Simulation summary

Formula & Space group & Case & Functional & Computed E_gap [eV] \\
\hline
AlInS8W2 & C2/m & ordered, space group C2/m, 0% unlike pairs & r2SCAN & 0.25 \\
Ba3Mg2Cu2As4 & P-3m1 & - & HSE06 & 0.90 \\
Au2Sb2Sn & R-3m & (0001)-plane biaxial strain: +1.5% & r2SCAN+SOC & 0.00 \\
Ca2F2Te & P-3m1 & (11-20)-plane biaxial strain: -0.5% & AM05 & 1.71 \\